Simulation summary

Ti$_{2}$As$_{2}$O (space group Cmcm) | MACE-MPA-0 (machine-learned potential) | Voigt–Reuss–Hill shear modulus 14.91 GPa | VRH Young's modulus 39.49 GPa | frequency of the highest optical mode at Γ in the computed cell 504.8 cm-1 | ν$_{VRH}$ 0.324 | speed of sound (longitudinal, polycrystalline) 3.977 km/s | aggregate shear-wave velocity V$_{S}$ 2.030 km/s
ordered MoTaS$_{3.5}$Se$_{0.5}$ (space group P3m1) | PBE+D3(BJ) (remark: doubtful) | DOS within ~0.4 eV of E$_{F}$ 0.334 states/eV per atom
GaPSe4 (space group I-4), (100) surface, 6.0 Å film | PBE | E$_{vac}$ − E$_{CBM}$ 4.17 eV
(11-20) TiAl$_{4}$ surface (space group R-3m), 5.9 Å thick film | PBEsol | WF 3.97 eV
ZnInGaO$_{4}$ (space group R3m), neutral Ga-site vacancy, 28-atom host supercell | PBEsol | M$_{tot}$ per cell 3 Bohr magnetons | highest spin magnetic moment among all atomic sites 0.379 Bohr magnetons
diamond cubic Si | HSE06@PBE | theoretical electronic band gap 1.16 eV [expt.: band gap 1.12 eV (adamantine, 300 K)]
(100) TiMoSi$_{2}$ surface (space group Pmn2$_{1}$), 4.0 Å thick film | PBEsol | WF 4.53 eV
LiCl (space group P63mc), (10-10) surface, 10.2 Å film | LDA | E$_{vac}$ − E$_{CBM}$ 2.19 eV